Calculated properties

A (001)-oriented surface of Ta2NbC3 (I4/mmm, no. 139) (13.4 Å film) was studied in GGA-PBEsol, where its average DOS within approximately ±0.2 eV of the Fermi level equals 0.292 states/eV per atom.
Within GGA-PBE, the (110) surface of TaMo2 (Fmmm) (6.6 Å film) is found to have a calculated energy band gap of 0.0 eV.
Within GGA-PBE, LaScTaNbO8 (I-4) is found to have a calculated energy band gap of 3.6 eV.
Within GGA-PBEsol, the (001) surface of PtSn4 (Ccce) (6.4 Å film) is found to have an average DOS within approximately ±0.2 eV of the Fermi level of 0.461 states/eV per atom.
A (010)-oriented surface of ordered Hf0.5Ti0.5O2 (P21212, no. 18) (10.1 Å film) was studied in TPSS, where its conduction band minimum below the vacuum level equals 3.8 eV.
Within GGA-PBE, the (100) surface of ZrTiO4 (I-4m2) (7.8 Å film) (remark: doubtful: it includes the strain energy of another functional's geometry) is found to have an E_surf of 0.6 J m⁻².
Within MEAM (force field), a (001)-oriented surface of elemental rhodium (Rh) (Fm-3m, no. 225) (17.2 Å film) is found to have an E_surf of 2.9 J m⁻².
A (11-20)-oriented surface of pilsenite (Bi4Te3) (8.9 Å film) was studied in MACE-MPA-0 (machine-learned potential), where its E_surf equals 0.3 J m⁻².
A thin (110)-oriented layer of caesium chloride (CsCl) (about 8 Å thick, with Rb for the outermost Cs) was studied in GGA-PBE, where its calculated energy band gap equals 4.3 eV.
Cl replacing C (site 1 of 4) in Ti3Ta2Nb3C4 (P3m1, no. 156) (25% Cl) was studied in MS2 (remark: doubtful: the average over energy may be far from the value at the Fermi level itself, and can even change the other way), where its average DOS within approximately ±0.4 eV of the Fermi level equals 0.713 states/eV per atom.
Within revPBE, CuGaOS (P3m1, no. 156) is found to have an average DOS within approximately ±0.2 eV of the Fermi level of 0.309 states/eV per atom.
A (11-20)-oriented surface of CsInO2 (P63/mmc, no. 194) (3.4 Å film) was studied in GGA-PBEsol, where its E_surf equals 0.2 J m⁻².
Within LDA, an atomically thin sheet of W2MoS6 (Cm, no. 8) (2 layers) is found to have a calculated min. direct gap of 1.601 eV.
A (010)-oriented surface of ordered In0.5Al0.5P (Pmc21, no. 26) (6.9 Å film) was studied in GGA-PBEsol, where its E_surf equals 0.7 J m⁻².
TaMoN2 (Imm2, no. 44) was studied in GGA-PBEsol, where its lattice constant a equals 2.898 Å, its unit cell dimension b equals 11.47 Å, its c lattice constant equals 4.919 Å, its mass density equals 12.39 g/cm^3, its average nearest-neighbor distance ⟨dNN⟩ equals 2.181 Å and its minimum distance between any two atoms equals 2.176 Å.
Se replacing Te in MoReS3Te (P3m1, no. 156) (1 in 4) was studied in PBE+D3(BJ), where its lattice constant a equals 3.163 Å, its c lattice constant equals 12.68 Å, its ⟨d⟩ from the doped site to its 3 NNs equals 2.560 Å and its ΔV/V (per-atom volumes) equals -0.456 %.
Within revTPSS, a (100)-oriented surface of InAl2PAs2 (I-4m2, no. 119) (4.1 Å film) is found to have an E_vac − E_VBM of 5.3 eV.
A (110)-oriented surface of ordered Ta0.5Nb0.5C (P4/mmm, no. 123) (8.9 Å film) was studied in GGA-PBE, where its work function equals 3.5 eV.
A (11-20)-oriented surface of PtCuAl3 (P3m1, no. 156) (4.2 Å film) was studied in EAM (force field), where its E_surf equals 1.1 J m⁻².
Within LDA, LuSi2NbO8 (I-4m2, no. 119) is found to have a calculated energy band gap of 2.6 eV.
A (010)-oriented surface of LiBC5 (Amm2, no. 38) (3.8 Å film) was studied in PET-MAD-S 1.6 (machine-learned potential), where its E_surf equals 3.7 J m⁻².
A (100) film of Pd2Ni3 (about 7 Å thick ({211} on the underlying cubic axes)) was studied in GGA-PBEsol, where its lattice constant a equals 2.625 Å, its unit cell dimension b equals 6.340 Å, its average nearest-neighbor distance ⟨dNN⟩ equals 2.481 Å and its thickness between the outermost atoms equals 6.353 Å.
Within GGA-PBE, Hf replacing Ti in TiMn2 (P63/mmc, no. 194) (25% Hf) is found to have an average DOS within approximately ±0.4 eV of the Fermi level of 1.347 states/eV per atom.
SiGe3 (Cmcm) was studied in r²SCAN, where its lattice constant a equals 7.930 Å, its unit cell dimension b equals 11.21 Å, its c lattice constant equals 3.966 Å, its mass density equals 4.634 g/cm^3, its average nearest-neighbor distance ⟨dNN⟩ equals 2.402 Å and its average nearest-neighbor distance around Si (CN = 4) equals 2.404 Å.
P replacing S (site 2 of 4) in ordered W0.75Mo0.25S2 (Pmm2, no. 25) (12.5% P) was studied in r2SCAN+D3(BJ), where its lattice constant a equals 3.188 Å, its unit cell dimension b equals 12.16 Å, its c lattice constant equals 5.510 Å, its ⟨d⟩ from the doped site to its 3 NNs equals 2.408 Å and its ΔV/V (per-atom volumes) equals -0.835 %.
Within PBE+D3, neutral antisite Li on the In sublattice (next to 4 Ag, 3 In and 7 Li) in Li2AgIn2 (R3m, no. 160) (35-atom cell, from the pure elements) (remark: doubtful: it includes the strain energy of another functional's geometry) is found to have a ΔEf of -0.3 eV.
A (11-20)-oriented surface of Hf2CN (R-3m, no. 166) (8.0 Å film) was studied in GGA-PBE (remark: doubtful: it includes the strain energy of another functional's geometry), where its E_surf equals 3.3 J m⁻².
Within r²SCAN, a neutral Mg vacancy defect in ordered Mg0.5Cd0.5Sn0.5Si0.5O3 (R3, no. 146) (70-atom cell) is found to have a calculated largest gap near EF of 3.034 eV and a calculated energy of the lowest unoccupied state relative to the highest occupied state of 0.000 eV.
Within HSE06@PBE, ordered Hf0.25Zr0.75O2 (I-42m, no. 121) is found to have a calculated energy band gap of 6.2 eV.
Within GGA-PBE, AuCuSn2 (P-3m1) (remark: without LO-TO splitting) is found to have a highest phonon wavenumber at q = 0 (without LO–TO splitting) of 193 cm⁻¹.
A (110)-oriented surface of Ba2AgSb (Fm-3m, no. 225) (8.7 Å film) was studied in PET-OMAD-S (machine-learned potential), where its E_surf equals 0.4 J m⁻².
A (100)-oriented surface of NbWSi4 (Cmmm, no. 65) (9.1 Å film) was studied in GGA-PBE, where its average DOS within approximately ±0.2 eV of the Fermi level equals 0.559 states/eV per atom.